formula	symmetry	system	theory	remark	result
CaSnS2	P21/m	conduction electrons	HSE06+SOC	-	thermopower at 600 K for a doping level of 1e+18 cm⁻³ -415 uV/K; thermopower at 600 K for a doping level of 1e+19 cm⁻³ -227 uV/K; thermopower at 600 K for a doping level of 1e+20 cm⁻³ -90 uV/K
CsMnO4	Pnma	electrons	HSE06+SOC	The electrons are so heavy that they may hop rather than move in bands, which the calculation assumes	thermopower at 600 K for a doping level of 1e+18 cm⁻³ -826 uV/K; thermopower at 600 K for a doping level of 1e+19 cm⁻³ -628 uV/K; thermopower at 600 K for a doping level of 1e+20 cm⁻³ -430 uV/K; thermopower at 600 K for a doping level of 1e+21 cm⁻³ -232 uV/K
CuPS3	P42/mnm	conduction electrons	r2SCAN+SOC	The undoped crystal's own electrons and holes change the coefficient by 10 μV/K or more up to 10¹⁸ per cm³ at 900 K, and the second set's often at heavier doping and lower temperature too. Those values hang on the gap, and on giving electrons and holes the same relaxation time. r2SCAN usually makes a gap too narrow. HSE06 gives these bands a gap of 2.23 eV	thermopower at 600 K for a doping level of 1e+18 cm⁻³ -745 uV/K; thermopower at 600 K for a doping level of 1e+19 cm⁻³ -546 uV/K; thermopower at 600 K for a doping level of 1e+20 cm⁻³ -348 uV/K; thermopower at 600 K for a doping level of 1e+21 cm⁻³ -154 uV/K
CdZnSe2	P-4m2	p-type transport	HSE06+SOC	-	thermopower at 600 K for a doping level of 1e+18 cm⁻³ 585 uV/K; thermopower at 600 K for a doping level of 1e+19 cm⁻³ 390 uV/K; thermopower at 600 K for a doping level of 1e+20 cm⁻³ 214 uV/K; thermopower at 600 K for a doping level of 1e+21 cm⁻³ 86 uV/K
SrCaZnSbAs	Cmc21	p-type transport	HSE06+SOC	-	thermopower at 600 K for a doping level of 1e+18 cm⁻³ 449 uV/K; thermopower at 600 K for a doping level of 1e+19 cm⁻³ 263 uV/K; thermopower at 600 K for a doping level of 1e+20 cm⁻³ 122 uV/K
tetragonal β-Bi2O3	-	p-type transport	r2SCAN+SOC	The holes are so heavy that they may hop rather than move in bands, which the calculation assumes	thermopower at 600 K for a doping level of 1e+18 cm⁻³ 823 uV/K; thermopower at 600 K for a doping level of 1e+19 cm⁻³ 625 uV/K; thermopower at 600 K for a doping level of 1e+20 cm⁻³ 427 uV/K; thermopower at 600 K for a doping level of 1e+21 cm⁻³ 231 uV/K
SrBiO3	R3	conduction electrons	HSE06+SOC	-	thermopower at 600 K for a doping level of 1e+18 cm⁻³ -784 uV/K; thermopower at 600 K for a doping level of 1e+19 cm⁻³ -585 uV/K; thermopower at 600 K for a doping level of 1e+20 cm⁻³ -387 uV/K; thermopower at 600 K for a doping level of 1e+21 cm⁻³ -186 uV/K
PtGeSe4	C2/m	conduction electrons	HSE06+SOC	-	thermopower at 600 K for a doping level of 1e+18 cm⁻³ -676 uV/K; thermopower at 600 K for a doping level of 1e+19 cm⁻³ -479 uV/K; thermopower at 600 K for a doping level of 1e+20 cm⁻³ -290 uV/K; thermopower at 600 K for a doping level of 1e+21 cm⁻³ -138 uV/K
Ti2Pt2InBi	I-42d	conduction electrons	r2SCAN+SOC	The undoped crystal's own electrons and holes change the coefficient by 10 μV/K or more up to 10¹⁸ per cm³ at 600 K and up to 10²⁰ at 900 K, and the second set's often at heavier doping and lower temperature too. Those values, of which some even have their sign reversed, hang on the gap, and on giving electrons and holes the same relaxation time	thermopower at 600 K for a doping level of 1e+18 cm⁻³ -598 uV/K; thermopower at 600 K for a doping level of 1e+19 cm⁻³ -581 uV/K; thermopower at 600 K for a doping level of 1e+20 cm⁻³ -385 uV/K; thermopower at 600 K for a doping level of 1e+21 cm⁻³ -193 uV/K
BaGaSbO5	C2/c	conduction electrons	r2SCAN+SOC	-	thermopower at 600 K for a doping level of 1e+18 cm⁻³ -446 uV/K; thermopower at 600 K for a doping level of 1e+19 cm⁻³ -252 uV/K; thermopower at 600 K for a doping level of 1e+20 cm⁻³ -93 uV/K
Si5O(PO4)6	R-3	electrons	HSE06+SOC	-	thermopower at 600 K for a doping level of 1e+18 cm⁻³ -505 uV/K; thermopower at 600 K for a doping level of 1e+19 cm⁻³ -309 uV/K; thermopower at 600 K for a doping level of 1e+20 cm⁻³ -132 uV/K
Ag2SnF6	P42/mnm	conduction electrons	r2SCAN+SOC	-	thermopower at 600 K for a doping level of 1e+18 cm⁻³ -496 uV/K; thermopower at 600 K for a doping level of 1e+19 cm⁻³ -300 uV/K; thermopower at 600 K for a doping level of 1e+20 cm⁻³ -127 uV/K
BaGaNbO5	C2/c	conduction electrons	HSE06+SOC	-	thermopower at 600 K for a doping level of 1e+18 cm⁻³ -694 uV/K; thermopower at 600 K for a doping level of 1e+19 cm⁻³ -496 uV/K; thermopower at 600 K for a doping level of 1e+20 cm⁻³ -304 uV/K; thermopower at 600 K for a doping level of 1e+21 cm⁻³ -137 uV/K
ZnSnSbAs	Cc	conduction electrons	r2SCAN+SOC	The undoped crystal's own electrons and holes change the coefficient by 10 μV/K or more up to 10¹⁸ per cm³ at 600 K and up to 10¹⁹ at 900 K, and the second set's often at heavier doping and lower temperature too. Those values hang on the gap, and on giving electrons and holes the same relaxation time. r2SCAN usually makes a gap too narrow. HSE06 gives these bands a gap of 0.45 eV	thermopower at 600 K for a doping level of 1e+18 cm⁻³ -152 uV/K; thermopower at 600 K for a doping level of 1e+19 cm⁻³ -168 uV/K; thermopower at 600 K for a doping level of 1e+20 cm⁻³ -127 uV/K
Ga3AlP4	P-43m	holes	r2SCAN+SOC	-	thermopower at 600 K for a doping level of 1e+18 cm⁻³ 642 uV/K; thermopower at 600 K for a doping level of 1e+19 cm⁻³ 444 uV/K; thermopower at 600 K for a doping level of 1e+20 cm⁻³ 252 uV/K; thermopower at 600 K for a doping level of 1e+21 cm⁻³ 91 uV/K
Sn(BF4)2	C2/m	conduction electrons	r2SCAN+SOC	-	thermopower at 600 K for a doping level of 1e+18 cm⁻³ -629 uV/K; thermopower at 600 K for a doping level of 1e+19 cm⁻³ -431 uV/K; thermopower at 600 K for a doping level of 1e+20 cm⁻³ -239 uV/K; thermopower at 600 K for a doping level of 1e+21 cm⁻³ -83 uV/K